Computed values

α-cristobalite SiO2(101) with 4.9 single silanols per nm², reaction O-SiH2(NMe2)* + NH3 → O-SiH2(NH2)* + HNMe2 (co-reactant's ligand exchange; following O-H* + SiH2(NMe2)2 → O-SiH2(NMe2)* + HNMe2; the grafted Si is bonded to one O of the surface), 1.63 nm² cell; HSE06-D3(BJ)//r²SCAN+rVV10 (remark: r2SCAN+rVV10 missed its lab check on barriers; a higher saddle may lie on the way); reaction barrier with respect to the adsorbed initial state 0.76 eV; transition-state energy relative to the separated reactants 0.11 eV; reverse activation barrier E_a,r with respect to the adsorbed products 0.49 eV; overall energy barrier including desorption (largest rise from any state to a subsequent one) 0.76 eV